Task: estimate the HSE result for a random mixed crystal of CdxMg1−xSe (x = 0.114) (F-43m, cubic).
Answer: theoretical band gap E_g 3.33 eV

Q: What does r²SCAN give for the (110) ULi4O5 surface (I4/m, tetragonal) (Li-terminated, with O beneath)?
A: The surface energy σ is 0.59 J m-2.